bare AlN(10-10), band of the rock of CH3 bonded to N (the 4th highest in wavenumber of 4 such; one mode per cell) at the reacting site after the step SiMe3(NMe2) → SiMe3* + NMe2*, 0.9 nm² cell
functional: rev-vdW-DF2
remark: not checked against measurements; the product may have lower forms
IR intensity per cell from the dynamic dipole normal to the surface: 0.0 km/mol

B-doped 4H-SiC (P6₃mc, 3.0×10²¹ cm⁻³, 6.25% of Si sites substituted), charge-neutral periodic doping, hexagonal site bonded to 4 carbon atoms, cell fixed to the undoped r2SCAN lattice, dopant site symmetry 3m, no spin-orbit interaction
functional: HSE06 on r²SCAN geometries
remark: not checked against measurements; another form is close in energy, and other methods may prefer it
free holes per dopant: 1

amorphous SiO2 with 4.1 OH per nm², reaction O-H* + HfCpCl3 → O-HfCl3* + CpH (HfCpCl3 = trichloro(cyclopentadienyl)hafnium) at a full inhibitor layer of bis(dimethylamino)dimethylsilane (bound by SiMe2(NMe2)2 + H* → SiC4H12N* + C2H7N; 2.1 per nm²), less one molecule per cell,, 1.45 nm² cell
functional: ωB97M-V//r²SCAN+rVV10
remark: not checked against measurements; one patch of a glass that a learned potential made; the reference layer relaxed to a lower form; the slab has a lower form
ETS relative to the separated reactants: 0.86 eV
ΔE‡ (from the adsorbed state): 1.67 eV
transition-state destabilization by the inhibitor (positive if raised), inhibited minus uninhibited surface at their respective best sites: 0.74 eV
reaction energy from the separated reactants to the adsorbed products: -0.05 eV
E(separated products) − E(separated reactants): 0.01 eV

reaction MoF6(g) + 2 NH3(g) → Mo(s) + N2(g) + 6 HF(g)
functional: r²SCAN+rVV10//rev-vdW-DF2
remark: this method missed its lab check, putting depositions too far uphill
ΔE_elec of reaction: 3.53 eV
Gibbs free energy of reaction at 200 °C and 1 bar partial pressure of each gas: 0.62 eV
Gibbs free energy of reaction at 300 °C and 1 bar partial pressure of each gas: 0.07 eV
Gibbs free energy of reaction at 400 °C and 1 bar partial pressure of each gas: -0.49 eV

elementary step CH₃C(CH₂)C(CH₂)CH₂* + * → CH₃C(CH)C(CH₂)CH₂* + H* on Ru(101̄5)
functional: rev-vdW-DF2
remark: this method missed its lab check
ETS − EIS, with the adsorbed reactant as initial state: 0.59 eV

Al₂O₃ film on a cation-terminated (001) In₀.₅Ga₀.₅As substrate, Al atom (bonded to 5 O at 1.82 to 1.87 Å; 4.0 Å into the amorphous Al2O3 from the interface) in a stack
functional: PBEsol ΔSCF on HSE06 geometries
remark: atoms' shifts narrowly missed their lab check; one small model of the interface; the alloy is an ordered stand-in; the frozen core made Al's shifts 12% off in test molecules
Al 2p chemical shift from the average binding energy in the bulk-like region of the amorphous Al₂O₃: -0.22 eV
ΔEB(Al 2p, initial state) relative to the amorphous Al₂O₃ interior mean: -0.22 eV
core-hole screening contribution to the Al 2p shift with respect to the average line in the interior of the amorphous Al₂O₃: 0.00 eV

Cl-covered Si(001)-2×1, reaction SiH2(g) + Cl* → SiH2Cl* (insertion in a surface bond) at a surface Ge atom next to Ge, 2.36 nm² cell
functional: HSE06-D3(BJ)//r²SCAN+rVV10
remark: not checked against measurements; a lower path may exist; a structure isn't fully relaxed
ETS relative to separated reactants: -1.87 eV

pseudomorphic molybdenum on the bare (100) face of cubic-phase TaN
functional: DFT (PBEsol)
remark: the same calculation in r2SCAN+rVV10 missed its lab check on wetting; a layer relaxed to another structure in this method; includes a change of the substrate itself; a soft, vacancy-free slab, unlike the real crystal; the slab's layers can slide, which moves energies by 0.2 eV
formation energy per atom of monolayer 3 relative to the unstrained bulk metal: 0.04 eV

non-crystalline In–Ga–Zn oxide with [In]:[Ga]:[Zn] = 2:2:1, O atom (bonded to 2 In and 1 Ga; 3.89 Å from the defect) at interstitial H (charge +1; as a hydroxyl; nearest metals Ga at 2.3 Å, Ga at 2.4 Å, Ga at 2.6 Å, Zn at 2.7 Å and In at 2.7 Å)
functional: LAK on r²SCAN geometries
remark: such values missed their lab check; a learned potential made the glass
NQCC C_Q for ¹⁷O: 4.46 MHz

diamond-cubic germanium in Fd3̄m, point defect Sb_{Ge}, q = +1, n_def = 1 × 10²⁰ cm⁻³, no scattering by free carriers
functional: r²SCAN + T-matrix and Boltzmann transport
remark: this method missed its lab check on dopants that give free carriers
mean rate of pure mass-difference scattering of phonons by defects at 0.5 THz: 0.0051 ns⁻¹
mean rate of pure mass-difference scattering of phonons by defects at 1 THz: 0.10 ns⁻¹
mean rate of pure mass-difference scattering of phonons by defects at 1.5 THz: 0.92 ns⁻¹
mean rate of pure mass-difference scattering of phonons by defects at 2 THz: 9.6 ns⁻¹
mean rate of pure mass-difference scattering of phonons by defects at 3 THz: 8.8 ns⁻¹
mean rate of pure mass-difference scattering of phonons by defects at 4 THz: 3.1 ns⁻¹

amorphous HfO2 with 6.7 OH per nm², carrying the product of MoOCl4 → MoOCl3* + Cl*, H2 adsorbed, 1.19 nm² cell
functional: transition-state theory on r²SCAN+rVV10
remark: not checked against measurements; one patch of a glass that a learned potential made; the precursor's own reaction is doubtful; the reference surface relaxed to a lower form
log10 of the desorption prefactor of the molecularly adsorbed species in s⁻¹ at 250 °C: 11.3
150 °C rate constant for desorption as the intact molecule, as log10(k/s⁻¹): 12.0
250 °C rate constant for desorption as the intact molecule, as log10(k/s⁻¹): 11.9
350 °C rate constant for desorption as the intact molecule, as log10(k/s⁻¹): 11.8
450 °C rate constant for desorption as the intact molecule, as log10(k/s⁻¹): 11.7

gas-phase dissociation SnMe3(CH2SiMe3) → SnMe3 + CH2SiMe3
functional: r²SCAN-D4//ωB97X-D3(BJ)
remark: not checked against measurements
bond dissociation energy (BDE) at 0 K: 2.73 eV

Al(CH₃)₃Cl adsorbed on the Al-terminated Al₃Ti(110) surface
functional: r²SCAN+rVV10//rev-vdW-DF2
remark: the same calculation in rev-vdW-DF2 missed its lab check
formation energy ΔEf with respect to solid aluminum and gaseous CH₄, HCl and H₂: -0.05 eV

Si(100)-(2×1) with two Cl atoms per dimer, one at each end, surface Si atom (bonded to Cl and 3 Si, and to N of the adsorbate; 1.8 Å below the adsorbate-free surface's top heavy atom) beside intact adsorbed BuNH2, coverage 0.85 × 10¹⁴ cm⁻²
functional: r²SCAN ΔSCF on r²SCAN+rVV10 geometries
Si 2p3/2 core-level binding energy (CLBE, from the surface's pre-adsorption vacuum level, aligned to one measured peak): 106.17 eV
binding energy offset of the silicon 2p3/2 photoemission peak from the substrate's own peak: 1.24 eV
Si 2p3/2 CLS in the initial-state approximation, relative to the substrate peak: 1.05 eV
ΔBE_final(Si 2p3/2) vs. substrate peak: 0.19 eV

Pd5SnSi in P4/mmm, r2SCAN structure
functional: DFT (PBEsol)
a-axis ρ₀λ figure of merit in the constant-mean-free-path approximation: 34.1 ×10⁻¹⁶ Ω m²
ρ₀λ product along c (constant mean free path approximation): 27.1 ×10⁻¹⁶ Ω m²
resistivity × mean free path (constant MFP, based on direction-averaged conductivity): 31.4 ×10⁻¹⁶ Ω m²

bare α-Al2O3(0001), surface Al atom (bonded to 3 O, and to C of the adsorbate; 0.4 Å above the adsorbate-free surface's top heavy atom) beside reacted GaEt3 (split into C4H10Ga (on Al and O) and C2H5 (on Al)), coverage 0.73 per nm²
functional: r²SCAN ΔSCF on r²SCAN+rVV10 geometries
remark: its lab check passed, but had no case like this; its calibration, in a metal, may not carry over; other products may be lower
Al 2p3/2 core-level binding energy (CLBE, from the surface's pre-adsorption vacuum level, aligned to one measured peak): 78.61 eV